compound	system	method	remark	result
Nb on W's site in amorphous W2C	mean over sites	PBEsol on r2SCAN geometries	not checked against measurements; a learned potential made the glass; sites were chosen for an easy hop of the host's atom	Eb(solute–V_W), neighbouring pair, positive for attraction 0.05 eV; jump barrier into an adjacent tungsten vacancy 0.61 eV; Ea(vacancy hop) − Ea(W self-hop), from barrier difference minus vacancy binding -0.37 eV
rhenium in place of an tungsten atom in amorphous W₂C	averaged over sites	r²SCAN	not checked against measurements; a learned potential made the glass; sites were chosen for an easy hop of the host's atom	Eb(solute–V_W), neighbouring pair, positive for attraction -0.11 eV; jump barrier into an adjacent tungsten vacancy 0.90 eV; Ea(vacancy hop) − Ea(W self-hop), from barrier difference minus vacancy binding 0.17 eV
rhenium in place of an tungsten atom in amorphous Ni₅₅W₄₅	averaged over sites	RPBE on r2SCAN geometries	not checked against measurements; a learned potential made the glass; only 1 site gave a value; sites were chosen for an easy hop of the host's atom	Eb(solute–V_W), neighbouring pair, positive for attraction 0.00 eV; jump barrier into an adjacent tungsten vacancy 1.03 eV
rhodium in place of an tungsten atom in amorphous W₃₉Si₂₃N₃₈	averaged over sites	r²SCAN	not checked against measurements; a learned potential made the glass; only 1 site gave a value; sites were chosen for an easy hop of the host's atom	Eb(solute–V_W), neighbouring pair, positive for attraction 0.56 eV; Ea(vacancy hop) − Ea(W self-hop), from barrier difference minus vacancy binding -0.11 eV
phosphorus in place of an tungsten atom in amorphous WSi₂	averaged over sites	r²SCAN	not checked against measurements; a learned potential made the glass; some hops differ from the host atom's; only 2 sites gave a value; sites were chosen for an easy hop of the host's atom	Eb(solute–V_W), neighbouring pair, positive for attraction 0.69 eV; Ea(vacancy hop) − Ea(W self-hop), from barrier difference minus vacancy binding -1.45 eV